DFT results

Task: estimate the HSE result for the (010) face of SrSnS2 in Cm, no. 8 (5.9 Å film).
Answer: calculated band gap 2.4 eV

Task: estimate the r²SCAN result for the (100) surface of VNi2Ga in I4/mmm (5.9 Å film).
Answer: calculated band gap 0.0 eV

Task: estimate the LDA+SOC result for the (111) surface of Cs2WBr6 in Fm-3m (12.2 Å film).
Answer: electronic DOS in a window of about ±0.2 eV centered on the Fermi energy 1.084 states/eV per atom

Task: estimate the r²SCAN result for Co3Se4 (tricobalt tetraselenide) in C2/m, no. 12.
Answer: mean Co–neighbor distance (7 nearest neighbors) 2.476 Å

Task: estimate the HSE result for Fe(Au) in NbAu2 in P6/mmm, no. 191 (1 in 18) (remark: doubtful).
Answer: total spin moment ms of the cell 1.558 μB

Q: What does v2-sregTM give for Sc4InBiO in P21/m, no. 11?
A: The electronic DOS in a window of about ±0.4 eV centered on the Fermi energy is 0.788 states/eV per atom.

Task: estimate the SevenNet-0 (machine-learned potential) result for the (110) face of MgSc2Hf in P4/mmm, no. 123 (6.8 Å film).
Answer: γ_surf 1.0 J/m2

Q: What does BLYP give for NaNiAsO4 in R-3, no. 148?
A: The largest local magnetic moment (spin contribution) is 1.567 μB.

Q: What does GGA-PBEsol give for Mg9AlPd4Cu2 in P1 (far pair)?
A: The electronic DOS in a window of about ±0.4 eV centered on the Fermi energy is 0.343 states/eV per atom.

Task: estimate the vdW-DF3-opt1 result for neutral Sb(P) in La2Pt2SbP in P3m1, no. 156 (24-atom cell, from the pure elements) (remark: doubtful: it includes the strain energy of another functional's geometry).
Answer: formation enthalpy 0.3 eV

Q: What does HSE give for Ga5AlP5As in P1, no. 1?
A: The calculated widest band gap in the vicinity of the Fermi level is 1.276 eV and the calculated energy separation between the highest filled and lowest empty states is 1.276 eV.

Q: What does SevenNet-l3i5 (machine-learned potential) give for Sc(Nb) in Ba3SrNb2O9 in P-3m1, no. 164 (1 in 4)?
A: The energy of substitution is 2.7 eV.

Task: estimate the SOGGA result for the (110) surface of TiFeCoSn in F-43m (4.2 Å film) (remark: doubtful).
Answer: work function φ 4.3 eV

Task: estimate the r2SCAN+rVV10 result for a neutral Sr vacancy in Sr2CrNbO6 in C2/m (30-atom cell) (remark: not the ground state).
Answer: total spin moment ms of the cell 7 μB and largest local magnetic moment (spin contribution) 2.077 μB

Q: What does HSE give for neutral V(Bi) in K2AcBiSe4 in P2/m, no. 10 (32-atom cell) (remark: doubtful: the k-mesh, or the interpolation on it, may be too coarse)?
A: The calculated energy separation between the highest filled and lowest empty states is 0.044 eV, the total spin moment ms of the cell is 1 μB and the largest local magnetic moment (spin contribution) is 0.246 μB.

Q: What does HSE give for a film with its surfaces parallel to the (100) planes of ScHfSn (about 8 Å thick ({110} on the underlying tetragonal axes), with Zr for the outermost Sc)?
A: The work function φ is 4.0 eV.

Q: What does HISS give for Y2ScGe2 in P4/mbm, no. 127?
A: The calculated band gap is 0.0 eV.

Q: What does GGA-PBEsol give for a film with its surfaces parallel to the (10-10) planes of Rb2NaRhBr6 (about 13 Å thick (on the ordered crystal's own axes), with K for the outermost Rb)?
A: The ionisation energy is 5.4 eV.

Task: estimate the GGA-PBEsol result for Rb2KCu3P2 in R-3m, no. 166.
Answer: elastic tensor component C33 54.03 GPa, elastic tensor component C44 11.69 GPa, Γ-point frequency of the computational cell's topmost phonon branch 369.0 cm⁻¹, Poisson's ratio (Voigt–Reuss–Hill average) 0.345, vL (polycrystal) 3.188 km/s and speed of sound (shear waves, polycrystal) 1.552 km/s

Task: estimate the r²SCAN result for N(H) (1-fold site) in Ca4Rh3H12 in Im-3m, no. 229 (1 in 24).
Answer: a 7.258 Å, average distance from the impurity site to its closest neighbour 2.053 Å and volumetric strain based on volume per atom 0.230 %

Task: estimate the HSE result for Mo(Ti) (site 1 of 7) in Ti13Nb3 in Amm2, no. 38 (1 in 26).
Answer: electronic DOS in a window of about ±0.4 eV centered on the Fermi energy 0.811 states/eV per atom

Q: What does rev-vdW-DF2 give for the (001) surface of SiSn in Fmmm (21.9 Å film, hydrogen-capped)?
A: The work function φ is 4.2 eV.

Task: estimate the GGA-PBEsol result for Rh5NiAl6 in Immm, no. 71.
Answer: formation energy from the elements -1.0 eV per atom

Q: What does r2SCAN+rVV10+SOC give for the (110) face of Rb2CaBr4 in C2/m, no. 12 (8.2 Å film) (remark: doubtful: it includes the strain energy of another functional's geometry)?
A: The γ_surf is 0.3 J/m2.